{"formula": "non-crystalline InGaZnO₄ formed by cooling at 3 kelvin per picosecond", "case": "Zn atom (bonded to 4 O; 3.74 Å from the defect) at an O vacancy holding two H (charge +2; as one H on metal and a hydroxyl; the missing O was bonded to 2 In, 1 Ga and 1 Zn; nearest metals Ga at 1.9 Å, Zn at 2.1 Å, In at 2.3 Å, In at 2.5 Å and Zn at 3.3 Å)", "xc": "r2SCAN meta-GGA", "remark": "not checked against measurements; a learned potential made the glass; without the cell's charged background, about 0.2 eV higher per unit of positive charge; with the core hole its sign may differ", "Zn 1s BE shift (initial state only) vs. mean Zn BE of the defect-free film [eV]": 0.10, "change in the atom's initial-state Zn 1s binding energy on introducing the defect [eV]": 0.00}
{"formula": "a-In-Zn-O (cation ratio In:Zn = 1:3)", "case": "Zn atom (bonded to 4 O and 1 H; to 4 O without the defect; 1.72 Å from the defect) at interstitial H (charge -1; as H on metal; nearest metals Zn at 1.7 Å, Zn at 1.7 Å, In at 2.6 Å, Zn at 2.8 Å and Zn at 3.0 Å)", "xc": "r2SCAN meta-GGA", "remark": "not checked against measurements; a learned potential made the glass; usually not the lowest form at this charge; includes a lasting rearrangement of the glass; without the cell's charged background, about 0.2 eV higher per unit of positive charge; with the core hole its sign may differ", "Zn 1s BE shift (initial state only) vs. mean Zn BE of the defect-free film [eV]": 0.08, "change in the atom's initial-state Zn 1s binding energy on introducing the defect [eV]": 0.15}